Calculated properties

Al<sub>2</sub>GaAsP<sub>2</sub> in Cm by DFT-r2SCAN → average volume per atom 21.2 Å³/atom
RhLiCs<sub>2</sub>F<sub>6</sub> in P-3m1 by r2SCAN+D3(BJ) → heat of formation -2.68 eV atom⁻¹
Zn<sub>2</sub>Hg<sub>2</sub>PbSe<sub>5</sub> in I-4m2 by r2SCAN+rVV10 → average volume per atom 27.8 Å³/atom
Cu<sub>2</sub>LaMg in P6<sub>3</sub>/mmc by DFT-PBEsol → bulk resistivity at room temperature 46.7 micro-ohm cm